Computed values

We ran r2SCAN+U on orthorhombic PbMgNiO₄ (Imma) and found that its per-atom electron population of the occupied O(2p) states is 5.1 and its centroid of the occupied O 2p PDOS (E_VBM = 0) is -2.79 eV.
We ran r²SCAN on V4MoRh5 (P4/mmm) and found that its per-atom electron population of the occupied V(3d) states is 3.8, its V 3d-band center vs. EF (occupied states) is -2.06 eV, its per-atom electron population of the occupied Mo(4d) states is 5.2, its Mo 4d-band center vs. EF (occupied states) is -2.79 eV, its per-atom electron population of the occupied Rh(4d) states is 8.2 and its Rh 4d-band center vs. EF (occupied states) is -3.25 eV.
When monoclinic Ba₂Bi₂CuZnF₁₄ (C2/c) is calculated with r2SCAN+U, the per-atom electron population of the occupied Cu(3d) states is 9.1, the centroid of the occupied Cu 3d PDOS (E_VBM = 0) is -2.68 eV, the per-atom electron population of the occupied Zn(3d) states is 9.9, the centroid of the occupied Zn 3d PDOS (E_VBM = 0) is -3.56 eV, the per-atom electron population of the occupied F(2p) states is 5.7 and the centroid of the occupied F 2p PDOS (E_VBM = 0) is -2.56 eV.
We ran r²SCAN on rhombohedral Sc₃Zr₃TaN₈ (R-3m) and found that its per-atom electron population of the occupied Sc(3d) states is 1.5, its Sc 3d-band center vs. EF (occupied states) is -3.89 eV, its per-atom electron population of the occupied Zr(4d) states is 2.2, its Zr 4d-band center vs. EF (occupied states) is -4.40 eV, its per-atom electron population of the occupied Ta(5d) states is 2.7 and its Ta 5d-band center vs. EF (occupied states) is -5.20 eV.
We ran r²SCAN on orthorhombic LaCuAl₄ (Cmcm) and found that its per-atom electron population of the occupied La(5d) states is 2.7, its La 5d-band center vs. EF (occupied states) is -2.57 eV, its per-atom electron population of the occupied La(4f) states is 0.2, its La 4f-band center vs. EF (occupied states) is -1.59 eV, its per-atom electron population of the occupied Cu(3d) states is 9.7 and its Cu 3d-band center vs. EF (occupied states) is -4.38 eV.
We ran r2SCAN+rVV10 on Ti5Te8 (C2/m) and found that its per-atom electron population of the occupied Ti(3d) states is 2.9, its Ti 3d-band center vs. EF (occupied states) is -2.17 eV, its per-atom electron population of the occupied Te(5s) states is 1.8, its Te 5s-band center vs. EF (occupied states) is -11.53 eV, its per-atom electron population of the occupied Te(5p) states is 4.4 and its Te 5p-band center vs. EF (occupied states) is -3.18 eV.
When PbAl12O19 (P63/mmc) is calculated with r²SCAN, the per-atom electron population of the occupied Pb(6s) states is 1.8, the centroid of the occupied Pb 6s PDOS (E_VBM = 0) is -4.76 eV, the per-atom electron population of the occupied Pb(6p) states is 0.8, the centroid of the occupied Pb 6p PDOS (E_VBM = 0) is -2.80 eV, the per-atom electron population of the occupied Al(3p) states is 0.7 and the centroid of the occupied Al 3p PDOS (E_VBM = 0) is -4.52 eV.
We ran r²SCAN on tetragonal Sr₂IrAuN (P4/mmm) and found that its per-atom electron population of the occupied Ir(5d) states is 7.8, its Ir 5d-band center vs. EF (occupied states) is -2.90 eV, its per-atom electron population of the occupied Au(5d) states is 9.9, its Au 5d-band center vs. EF (occupied states) is -4.53 eV, its per-atom electron population of the occupied N(2p) states is 4.3 and its N 2p-band center vs. EF (occupied states) is -5.11 eV.
We ran r²SCAN on Ti3NbSn2C2 (P3m1) and found that its per-atom electron population of the occupied Ti(3d) states is 2.9, its Ti 3d-band center vs. EF (occupied states) is -2.67 eV, its per-atom electron population of the occupied Nb(4d) states is 4.2, its Nb 4d-band center vs. EF (occupied states) is -3.22 eV, its per-atom electron population of the occupied Sn(5s) states is 1.4 and its Sn 5s-band center vs. EF (occupied states) is -7.93 eV.
We ran r²SCAN on tetragonal Y₅Ge₃ (I4/mcm) and found that its per-atom electron population of the occupied Y(4d) states is 2.0, its Y 4d-band center vs. EF (occupied states) is -1.88 eV, its per-atom electron population of the occupied Ge(4s) states is 1.4, its Ge 4s-band center vs. EF (occupied states) is -8.46 eV, its per-atom electron population of the occupied Ge(4p) states is 3.2 and its Ge 4p-band center vs. EF (occupied states) is -2.30 eV.
We ran r²SCAN on tetragonal Ag₃F₂ (I4/mmm) and found that its per-atom electron population of the occupied Ag(4d) states is 9.9, its Ag 4d-band center vs. EF (occupied states) is -3.51 eV, its per-atom electron population of the occupied F(2p) states is 5.7 and its F 2p-band center vs. EF (occupied states) is -4.81 eV.
When orthorhombic CaAl₄Te₇ (Pmn2₁) is calculated with r2SCAN+rVV10, the per-atom electron population of the occupied Al(3p) states is 1.8, the per-atom electron population of the occupied Te(5s) states is 1.7, the centroid of the occupied Te 5s PDOS (E_VBM = 0) is -10.48 eV, the per-atom electron population of the occupied Te(5p) states is 4.5 and the centroid of the occupied Te 5p PDOS (E_VBM = 0) is -1.88 eV.
We ran r²SCAN on orthorhombic La₄Pt₃Au (Pmm2) and found that its per-atom electron population of the occupied Au(5d) states is 9.5 and its Au 5d-band center vs. EF (occupied states) is -5.27 eV.
We ran r²SCAN on SmV2O6(IO3) (Pbcm) and found that its per-atom electron population of the occupied Sm(5d) states is 1.1, its centroid of the occupied Sm 5d PDOS (E_VBM = 0) is -3.01 eV, its per-atom electron population of the occupied V(3d) states is 2.9, its centroid of the occupied V 3d PDOS (E_VBM = 0) is -3.23 eV, its per-atom electron population of the occupied I(5p) states is 2.2 and its centroid of the occupied I 5p PDOS (E_VBM = 0) is -4.95 eV.
When triclinic KHgCo₂Cl₈ (P-1) is calculated with r2SCAN+U+rVV10, the per-atom electron population of the occupied Cl(3p) states is 5.6 and the centroid of the occupied Cl 3p PDOS (E_VBM = 0) is -1.94 eV.
We ran r2SCAN+U on MnAlTeO6 (C2/c) and found that its per-atom electron population of the occupied Te(5p) states is 1.2, its centroid of the occupied Te 5p PDOS (E_VBM = 0) is -5.93 eV, its per-atom electron population of the occupied O(2p) states is 5.1 and its centroid of the occupied O 2p PDOS (E_VBM = 0) is -3.18 eV.
When hexagonal Sc₁₀Sn₃As₃ (P-62m) is calculated with r²SCAN, the per-atom electron population of the occupied As(4s) states is 1.6, the As 4s-band center vs. EF (occupied states) is -11.62 eV, the per-atom electron population of the occupied As(4p) states is 4.0 and the As 4p-band center vs. EF (occupied states) is -3.63 eV.
When C13H10CdCl2N6 (P-1) is calculated with r2SCAN+rVV10, the per-atom electron population of the occupied Cd(4d) states is 10, the centroid of the occupied Cd 4d PDOS (E_VBM = 0) is -6.05 eV, the per-atom electron population of the occupied C(2p) states is 2.6, the centroid of the occupied C 2p PDOS (E_VBM = 0) is -4.73 eV, the per-atom electron population of the occupied N(2p) states is 3.7 and the centroid of the occupied N 2p PDOS (E_VBM = 0) is -3.80 eV.
We ran r²SCAN on hexagonal Tb(OH)3 (P63/m) and found that its per-atom electron population of the occupied Tb(5d) states is 1.2, its centroid of the occupied Tb 5d PDOS (E_VBM = 0) is -2.89 eV, its per-atom electron population of the occupied O(2p) states is 5.0, its centroid of the occupied O 2p PDOS (E_VBM = 0) is -2.54 eV, its per-atom electron population of the occupied H(1s) states is 0.3 and its centroid of the occupied H 1s PDOS (E_VBM = 0) is -5.35 eV.
We ran r²SCAN on triclinic K₃CuF₆ (P-1) and found that its per-atom electron population of the occupied K(3p) states is 6.0, its centroid of the occupied K 3p PDOS (E_VBM = 0) is -10.06 eV, its per-atom electron population of the occupied Cu(3d) states is 8.7, its centroid of the occupied Cu 3d PDOS (E_VBM = 0) is -2.96 eV, its per-atom electron population of the occupied F(2p) states is 5.7 and its centroid of the occupied F 2p PDOS (E_VBM = 0) is -1.59 eV.
We ran r2SCAN+rVV10 on monoclinic (TeCl₃)(AsF₆) (P2₁/c) and found that its per-atom electron population of the occupied Te(5p) states is 2.1, its centroid of the occupied Te 5p PDOS (E_VBM = 0) is -3.41 eV, its per-atom electron population of the occupied Cl(3p) states is 5.2, its centroid of the occupied Cl 3p PDOS (E_VBM = 0) is -1.11 eV, its per-atom electron population of the occupied F(2p) states is 5.5 and its centroid of the occupied F 2p PDOS (E_VBM = 0) is -2.90 eV.
When orthorhombic La₂In₃Si (Pmm2) is calculated with r²SCAN, the per-atom electron population of the occupied In(5p) states is 2.2, the In 5p-band center vs. EF (occupied states) is -2.59 eV, the per-atom electron population of the occupied Si(3p) states is 2.9 and the Si 3p-band center vs. EF (occupied states) is -2.85 eV.
When Cs2EuV4O12 (P4/mmm) is calculated with r²SCAN, the per-atom electron population of the occupied V(3d) states is 3.0, the V 3d-band center vs. EF (occupied states) is -6.06 eV, the per-atom electron population of the occupied O(2p) states is 4.8 and the O 2p-band center vs. EF (occupied states) is -5.11 eV.
We ran r²SCAN on orthorhombic NdNiAl₄ (Cmcm) and found that its per-atom electron population of the occupied Nd(5d) states is 2.6, its Nd 5d-band center vs. EF (occupied states) is -2.45 eV, its per-atom electron population of the occupied Ni(3d) states is 8.9, its Ni 3d-band center vs. EF (occupied states) is -2.52 eV, its per-atom electron population of the occupied Al(3p) states is 2.1 and its Al 3p-band center vs. EF (occupied states) is -3.29 eV.